Simulation summary

F/a-HfO2 at 6.7 F atoms nm⁻², surface Hf atom (bonded to 5 O and F, and to Ru of the adsorbate; 3.3 Å below the adsorbate-free surface's top heavy atom) beside intact adsorbed RuCp2, coverage 0.84 per nm² by HSE06 ΔSCF on r²SCAN+rVV10 geometries (remark: its lab check passed, but had no case like this; one small patch, and a learned potential made the glass; the surface is metastable, as it has a lower form; less sure for a transition metal in a compound) -> EB(Hf 4f7/2) − EB(substrate Hf 4f7/2) 0.74 eV